crystal & symmetry & theory & bulk modulus [GPa] \\
\hline
CuRh₄Ge₂ & #166 & DFT-r2SCAN & 210 \\
InPdLa₄ & #216 & DFT-r2SCAN & 46 \\
Ti₄AsTe₅ & #12 & DFT-r2SCAN & 53 \\
ZnNi4O5 & Immm & r2SCAN+U & 209 \\